Computed values

Formula  Space group  Case  Functional  Result
Zr2ZnN  Cmcm  -  r2SCAN+SOC  N(E) within ~0.4 eV of E_F 0.420 states/eV per atom
Ni2Cu  P-3m1  -  LDA  N(E) within ~0.4 eV of E_F 1.373 states/eV per atom; spin polarization near the Fermi level -37.04 %; largest on-site spin moment 0.421 μB
Fe2Ni5Pd5  Pmmm  (1,1) superlattice  r2SCAN  N(E) within ~0.4 eV of E_F 0.777 states/eV per atom; spin polarization near the Fermi level -64.73 %; largest on-site spin moment 3.396 μB
W3Ge  Pm-3n  -  LAK  N(E) within ~0.4 eV of E_F 0.436 states/eV per atom
PdPtB  P2/m  (2,2) superlattice  r2SCAN  N(E) within ~0.4 eV of E_F 0.249 states/eV per atom; VRH shear modulus G 49.41 GPa; aggregate Young's modulus Y (VRH) 137.2 GPa; Poisson's ratio ν_H in the Hill approximation 0.388; longitudinal acoustic velocity (polycrystalline average) 4.499 km/s; transverse wave speed c_T in a polycrystalline solid 1.922 km/s
HfRuGe  Pnma  -  HSE06  N(E) within ~0.4 eV of E_F 0.177 states/eV per atom
LaYC4  P4/nmm  (2,2) superlattice  r2SCAN  N(E) within ~0.4 eV of E_F 0.270 states/eV per atom
PdNi2  P-3m1  -  AM05  N(E) within ~0.4 eV of E_F 1.472 states/eV per atom; spin polarization near the Fermi level -67.67 %; largest on-site spin moment 0.802 μB
In2Se  R-3m  -  BEEF-vdW  N(E) within ~0.4 eV of E_F 0.325 states/eV per atom
Ir2Rh4Al3Ga3  Pmmm  1 + 1 superlattice  HSE06  N(E) within ~0.4 eV of E_F 0.233 states/eV per atom
Pd2AlGa  P4/mmm  1 + 1 superlattice  TM  N(E) within ~0.4 eV of E_F 0.358 states/eV per atom
ordered Mo0.5W0.5N  P-6m2  (1,1) superlattice  LDA  N(E) within ~0.4 eV of E_F 0.520 states/eV per atom